Compound	Symmetry	Functional	Volume [Å³/atom]
orthorhombic Si4As2S11	No. 38	r2SCAN	29.8
tetragonal Na5Mn24O48	No. 83	r2SCAN	10.5
orthorhombic Sm2BeB2O7	No. 19	HSE06	10.0
Mn9O8Cl2	P-4m2	r2SCAN	14.6